At the HSE06+D3(BJ) level, Mo substituting for Al near the interface of amorphous Al2O3 on single-layer MoS2 (distance to interface 1 = 2.3 Å, in a-Al2O3, O coordination number 4) (remark: one site in one model; this method missed its lab check) shows an isotropic 95Mo hyperfine parameter at the most spin-polarized atom in charge state 0 of 83.9 MHz.